DFT results

Formula  Space group  System  Theory  Remark  Formation energy [eV]
HfSn2Se6  #164  V_Se^{0} defect (site 1 of 3), pure-element reservoirs, 36-atom supercell  HSE06+D3(BJ)  doubtful: it includes the strain energy of another functional's geometry  4.63
Ti2PtNiAl2  #187  Al_Pt^{0} defect, pure-element reservoirs, 36-atom supercell  PET-MAD-S 1.6 (machine-learned potential)  -  1.70
NbW3S6Se2  #187  Se_S^{0} defect (site 1 of 3), pure-element reservoirs, 36-atom supercell  r2SCAN+rVV10  -  0.51
Y2ScInN4  #12  V_Y^{0} defect (site 2 of 2), pure-element reservoirs, 32-atom supercell  PBEsol  doubtful: the cell isn't fully relaxed  8.79
Ta2W2S7Te  #1  V_S^{0} defect (site 6 of 7), pure-element reservoirs, 24-atom supercell  rVV10  doubtful: it relaxed to a cell whose proportions differ from the given one's by over 8%  2.95
Ba9SrCa2  P4/mmm  neutral C interstitial, 24-atom cell, from the pure elements  PBEsol  -  1.86
Sc3In3Al2N8  #156  O_i^{0} defect, pure-element reservoirs, 32-atom supercell  r2SCAN  -  0.27
KLaGeSe4  #4  V_Se^{0} defect (site 2 of 4), pure-element reservoirs, 28-atom supercell  mBEEF  doubtful: it includes the strain energy of another functional's geometry  1.47
Zr3GaC2  #194  Zr_Ga^{0} defect, pure-element reservoirs, 36-atom supercell  HSE06  doubtful: it includes the strain energy of another functional's geometry  2.13
Nb4Mo5  #164  V_Mo^{0} defect (next to 8 Nb), 36-atom supercell, Nb-rich conditions  SCAN+rVV10  doubtful: it includes the strain energy of another functional's geometry  2.98
SrLa5In6  #71  La_In^{0} defect (next to 6 In, 6 La and 2 Sr), pure-element reservoirs, 24-atom supercell  PET-OMat-S (machine-learned potential)  -  1.31
ZrTiSnS6  #156  H_i^{0} defect, pure-element reservoirs, 36-atom supercell  r2SCAN+rVV10  doubtful: it includes the strain energy of another functional's geometry  1.67
Pt2Pd7  #162  V_Pt^{0} defect, 27-atom supercell, Pd-rich conditions  r2SCAN  -  1.28
Sr2Bi2O5  #14  V_O^{0} defect (site 2 of 3), pure-element reservoirs, 36-atom supercell  r2SCAN  -  3.65
Pb3Cd3S5Se  #1  V_S^{0} defect (site 1 of 5), pure-element reservoirs, 24-atom supercell  HSE06  -  2.44
SrAu6Ga2  #12  V_Sr^{0} defect, pure-element reservoirs, 36-atom supercell  r2SCAN-L  doubtful: it includes the strain energy of another functional's geometry  3.34
InAl4PAs4  #44  P_In^{0} defect, pure-element reservoirs, 50-atom supercell  optB88-vdW  doubtful: it includes the strain energy of another functional's geometry  1.83
Y3RuGa3Ge2  #157  Ga_Ge^{0} defect, pure-element reservoirs, 27-atom supercell  PBEsol  -  0.41
Ba2AgZn3In4  P-4m2  neutral H interstitial, 30-atom cell, from the pure elements  AM05  doubtful: it includes the strain energy of another functional's geometry  -0.17
InGaB2P4  Amm2  neutral P-on-Ga antisite, 32-atom cell, from the pure elements  PET-MAD-S 1.6+D3(BJ) (machine-learned potential)  -  2.18
Ba2LaFe3O9  #164  V_O^{0} defect (site 1 of 2), pure-element reservoirs, 45-atom supercell  PBEsol  -  2.44
InGa3As3Sb  #38  Cu_i^{0} defect, pure-element reservoirs, 32-atom supercell  PBEsol  doubtful  1.53
TaW2  I4/mmm  neutral Ta-on-W antisite, 27-atom cell, W-rich  r2SCAN  -  0.53
LiYS2  #141  Li_Y^{0} defect, pure-element reservoirs, 32-atom supercell  r2SCAN  -  6.44
La4GePTe2  #10  Te_Ge^{0} defect, pure-element reservoirs, 32-atom supercell  PET-MAD-S 1.6 (machine-learned potential)  -  -1.62
In5GaP5As  #25  P_i^{0} defect, pure-element reservoirs, 24-atom supercell  r2SCAN  doubtful  2.99
SrTaNO2  Pm  neutral Ta vacancy (next to 3 N and 3 O), 30-atom cell, from the pure elements  r2SCAN  -  8.38
ordered NbAs0.375P0.625  #35  P_As^{0} defect (site 1 of 2), pure-element reservoirs, 32-atom supercell  r2SCAN  -  -0.69
Mg14YSn  P-6m2  neutral Sn-on-Mg antisite (next to 12 Mg), 32-atom cell, from the pure elements  r2SCAN  -  -0.22
Zr4C2SbAs  #187  O_i^{0} defect, pure-element reservoirs, 32-atom supercell  MS0  doubtful: it includes the strain energy of another functional's geometry  -1.93
Ba2PbRuO6  #87  Pb_Ba^{0} defect, pure-element reservoirs, 30-atom supercell  r2SCAN  -  4.38
Ti4CoPt3Si4  Pm  neutral Ti-on-Pt antisite (site 3 of 3), 24-atom cell, from the pure elements  r2SCAN  -  1.48